First-principles data

| compound | space group | functional | result |
|---|---|---|---|
| Na3Ag3NiF8 | R-3m | DFT-HSE06 | calculated direct gap Eg^dir 3.72 eV |
| CsLaS2 | R-3m | GW (G₀W₀@r²SCAN) | calculated direct gap Eg^dir 4.13 eV; quasiparticle residue at the top of the valence band 0.77; quasiparticle renormalization factor Z at the CBM 0.82; calculated band gap including spin-orbit coupling 3.83 eV; calculated lowest direct energy gap with spin–orbit effects 4.07 eV |